First-principles data

Task: estimate the rev-vdW-DF2 result for the reaction Mo(N(CH3)2)4* + H* → Mo(N(CH3)2)3* + HN(CH3)2* on Si-terminated tetragonal MoSi2(112) (remark: this method puts whole depositions too far uphill).
Answer: reaction energy with each species adsorbed separately -3.49 eV

Q: What does r2SCAN-D4//ωB97X-D3(BJ) give for gas-phase HfCl(OH)3 fragmentation yielding HfCl(OH)2 and OH (remark: not checked against measurements)?
A: The bond strength (BDE, 0 K) is 5.56 eV.

Q: What does transition-state theory on r2SCAN+rVV10 give for the reaction MoCl5 → MoCl4* + Cl* at a full inhibitor layer of 3-hexyne (bound by hexyne + H* → C6H11*; 2.7 per nm²), less one molecule per cell, on amorphous MoO3 with 4.1 OH per nm² (a model of molybdenum's native oxide) (1.46 nm² cell, gas at 10 Pa) (remark: not checked against measurements; a product has no bond to the surface, and might desorb; one patch of a glass that a learned potential made; the product can fall back, so it assumes a further step that takes 1 s; the top may be a constrained point on the way into the layer; with estimated vibrations)?
A: The log10(r_net / s⁻¹) per site at 250 °C, competing reactions neglected is -0.5, the log10(r_net / s⁻¹) per site at 400 °C, competing reactions neglected is -3.7 and the log10(r_net / s⁻¹) per site at 550 °C, competing reactions neglected is -5.8.

Task: estimate the r2SCAN result for an H atom (neighbours In at 1.79 Å (which has 4 O), In at 2.06 Å (5 O); nearest O at 2.49 and 2.63 Å) at interstitial H (charge -1; as H on metal; nearest metals In at 1.8 Å, In at 2.1 Å, Ga at 2.9 Å, In at 3.0 Å and Ga at 3.4 Å) in amorphous In-Ga-Zn oxide (In:Ga:Zn = 2:3:1) (remark: such values missed their lab check, which had only other elements; a learned potential made the glass; usually not the lowest form at this charge).
Answer: quadrupolar coupling C_Q(²H) 0.064 MHz and η_Q 0.10

Task: estimate the transition-state theory on CCSD(T)//PBE0-D3(BJ) result for the gas-phase reaction MoHF5 → MoF4 + HF (remark: not checked against measurements; the products need a change of spin).
Answer: log10[k∞(200 °C)/s⁻¹] 6.4, log10[k∞(300 °C)/s⁻¹] 7.7 and log10[k∞(400 °C)/s⁻¹] 8.6

Task: estimate the scalar-relativistic PBE0 result for the Rb–La pair (neutral atoms, isolated) (lowest electronic state found, spin-unrestricted) (remark: unlike r2SCAN's).
Answer: net number of unpaired spins at a separation of 0.6 Å 2, net number of unpaired spins at a separation of 1.2 Å 0.00, net number of unpaired spins at a separation of 1.5 Å 2 and net number of unpaired spins at a separation of 1.6 Å 2

Q: What does detailed balance with unit sticking on optB88-vdW//rev-vdW-DF2 give for PH3 adspecies on the Si termination of Mo3Si(110) (remark: the same calculation in rev-vdW-DF2 missed its lab check on binding energies)?
A: The log10 k_des (s⁻¹) at 200 °C is 3.3, the log10 k_des (s⁻¹) at 300 °C is 5.4 and the log10 k_des (s⁻¹) at 400 °C is 7.0.

Q: What does r2SCAN+rVV10 with HSE06 band edges give for germanium on the selenium site (Ge_{Se}) in wurtzite CdSe in P63mc, No. 186 (remark: a further charge may be stable; a charge may not be stable)?
A: The highest stable charge state is 4 e.

Task: estimate the LAK on r2SCAN geometries result for an O atom (bonded to 1 In, 1 Ga and 2 Zn; 2.96 Å from the defect) at interstitial H (charge +1; as a hydroxyl; nearest metals Zn at 2.5 Å, In at 2.7 Å, Zn at 2.8 Å, Ga at 3.0 Å and Zn at 3.0 Å) in In-Ga-Zn oxide (amorphous, 1:3:2 metal atomic ratio) (remark: such values missed their lab check; a learned potential made the glass).
Answer: ¹⁷O C_Q -4.25 MHz

Q: What does binary-encounter-Bethe (BEB) theory on Hartree-Fock orbitals with an ωB97M-V threshold give for gaseous Zr(OMe)4(NH3) (name: amminetetramethoxozirconium) (remark: not checked against measurements; Hartree-Fock's electronic state may differ from DFT's)?
A: The k_iz (Maxwellian, T_e = 2 eV) is 5.7e-16 m³/s, the k_iz (Maxwellian, T_e = 3 eV) is 4.5e-15 m³/s, the k_iz (Maxwellian, T_e = 5 eV) is 2.9e-14 m³/s and the k_iz (Maxwellian, T_e = 10 eV) is 1.6e-13 m³/s.

Task: estimate the RPBE//rev-vdW-DF2 result for AlH_ads → Al_ads + H_ads on the (0001) surface of ruthenium (remark: this method puts whole depositions too far uphill).
Answer: reaction energy with each species adsorbed separately -0.17 eV

Task: estimate the r2SCAN with semicore states result for an O atom (bonded to 2 In, 1 Ga and 1 Zn at 1.91 to 2.54 Å) in In-Ga-Zn oxide (amorphous, 2:2:1 metal atomic ratio) (defect-free, quenched sample 3) (remark: such values missed their lab check; a learned potential made the glass).
Answer: ¹⁷O C_Q 3.87 MHz

Task: estimate the B3LYP-D4/C-PCM result for the third intermediate in the aqueous cleavage of the Ge-O bond of Ge(OH)3-OSiH3 (a cluster model of SiGe's oxide) by H2SO4 (3 further explicit waters, etchant at 1 mol/L, its parts already together, associative path; at this point: adduct).
Answer: interatomic distance r(Ge-O) for the bond to the departing group 2.021 Å

Task: estimate the ωB97M-V//ωB97X-D3(BJ) result for gaseous AlH3(SMe2) (name: (dimethyl sulfide)trihydridoaluminium).
Answer: H 1s weight in the hole orbital created by vertical ionization 67 %, Al 3p weight in the hole orbital created by vertical ionization 24 %, S 3p weight in the hole orbital created by vertical ionization 4 %, portion of the vertically ionised orbital falling outside the shells occupied in the free atoms 4 % and r_rms of the orbital vacated on vertical ionisation 1.9 Å

Q: What does r2SCAN+rVV10 give for the reaction O-H* + Ru(tmm)(CO)3 → O-Ru(CO)3(tmm·H)* (Ru(tmm)(CO)3 = tricarbonyl(trimethylenemethane)ruthenium) at a full inhibitor layer of butylphosphonic acid (bound by BuPO3H2 + OH* → PC4H10O3* + H2O; 5.4 per nm²), less one molecule per cell, on OH-terminated amorphous Al2O3 (7.2 OH nm⁻²) (1.11 nm² cell) (remark: not checked against measurements; from a constrained structure, not a true saddle; one patch of a glass that a learned potential made; the reference layer relaxed to a lower form; the slab has a lower form)?
A: The apparent activation energy relative to the separated reactants is 6.57 eV, the surface reaction barrier starting from the adsorbed state is 7.17 eV and the change in transition-state energy due to the inhibitor (inhibited − uninhibited, most favorable site on each) is 6.10 eV.

Task: estimate the r2SCAN-D4//ωB97X-D3(BJ) result for the gas-phase dissociative ionization e⁻ + AlH(OMe)2 → AlH(OMe) + OCH3⁺ (rearranged) + 2 e⁻ (remark: not checked against measurements).
Answer: thermodynamic energy threshold E_thr at 0 K 12.05 eV

Task: estimate the PBEsol result for Si substituting for Ni at the Σ3 (111)[1-10] symmetric tilt grain boundary in CsCl-type NiAl (one solute atom per 0.57 nm²) (remark: not checked against measurements).
Answer: Rice-Wang ΔW_sep per solute, no solute migration to a better surface site after cleavage (< 0 embrittling) -0.81 eV

Task: estimate the r2SCAN-D4//ωB97X-D3(BJ) result for the gas-phase dissociation SnMe2I → SnMeI + CH3 (remark: not checked against measurements).
Answer: bond strength (BDE, 0 K) 1.34 eV

Task: estimate the r2SCAN+rVV10//rev-vdW-DF2 result for the O-transfer step from adsorbed CH2CO to the Mo(321) surface, CH2CO* → CH2C* + O* (remark: not checked against measurements).
Answer: reaction energy with each species adsorbed separately -1.76 eV

Task: estimate the r2SCAN ΔSCF result for sulfur on the carbon site (S_{C}) in 4H-SiC in P63mc, No. 186 (4H polytype, charge +2, on the C site with 4 Si at 1.88 to 1.90 Å, atom: C with 4 Si at 1.83 to 1.91 Å, 3.1 Å from the defect) (remark: such values missed their lab check).
Answer: C 1s BE shift referenced to the same crystallographic site in the pristine host 0.94 eV, C 1s core-level binding energy shift relative to the average over C sites in the perfect crystal 0.91 eV, initial-state C 1s binding-energy shift with respect to the corresponding site in the pristine crystal 0.96 eV and final-state term of the C 1s CLS (referenced to the equivalent site in the defect-free bulk) -0.02 eV

Task: estimate the r2SCAN result for interstitial H in a stack of monoclinic HfO2(010) between TiN(001) electrodes (1.7 Å from the electrode's outer plane at interface 1, 9.4×10¹³ per cm²) (remark: one site in one model; includes another atom's leaving its site).
Answer: Bader electrons gained by the electrode from the defect -0.36, closest-neighbor bond length of the H atom, to Ti 1.85 Å and QTAIM atomic charge of H -0.64 e

Task: estimate the r2SCAN result for an O atom (bonded to 3 Ga; 2.56 Å from the defect) at an O vacancy holding one H (charge +1; as H on metal; the missing O was bonded to 3 Ga; nearest metals Ga at 1.7 Å, Ga at 1.9 Å, Ga at 2.1 Å, Ga at 3.3 Å and Ga at 3.4 Å) in Ga2O3 in the amorphous state (remark: such values missed their lab check; a learned potential made the glass).
Answer: ¹⁷O C_Q 5.58 MHz and η_Q 0.23

Q: What does ωB97M-V//r2SCAN+rVV10 give for the reaction Zn(OCH3)2* + 2 H* (on O) → Zn vacancy holding 2 H + Zn(OCH3)2(g) at a top Zn atom (originally bonded to 3 O) on bare wurtzite ZnO(10-10) (1.34 nm² cell) (remark: not checked against measurements)?
A: The E_des(etch product) is 3.77 eV.

Task: estimate the r2SCAN+rVV10 result for the etch step *HfF5 + *O + HF(g) + HF(g) → *HfF5-F + *O-H + HF(g) (HF splitting its H-F bond over HfF5 and O, with a second HF as the proton's relay) on F-terminated m-HfO2(-111) (18.3 F nm⁻²) (1.31 nm² cell) (remark: not checked against measurements; other bonds change too; the barrier may be largely the molecule's release from another site; the product isn't quite the equation's; the surface is metastable, as it has a lower form).
Answer: reverse activation energy from an intermediate 0.52 eV